| crystal | space group | case | functional | remark | result |
|---|---|---|---|---|---|
| YMn2PN | Cmcm | - | r2SCAN | doubtful: it relaxed to a cell whose proportions differ from the given one's by over 8% | DOS near EF (about ±0.4 eV) 0.447 states/eV per atom; near-EF spin polarization 9.68 %; maximum atom-resolved spin moment 2.436 μB |
| Ti4O5 (titanium oxide) | I4/m | bromine-for-oxygen substitution (4-fold site), 1 in 20 | LDA | doubtful: it includes the strain energy of another functional's geometry | substitution energy E_sub 6.25 eV |
| Pd6Ge2Sb | P-62m | - | PET-OMat-S (machine-learned potential) | without LO-TO splitting | top zone-centre optical mode 215 cm⁻¹ |
| Y6ScInN8 (yttrium scandium indium nitride) | P2/m | neutral yttrium-site vacancy (site 3 of 4), 32-atom cell, from the pure elements | MACE-MPA-0 (machine-learned potential) | - | E_form 6.84 eV |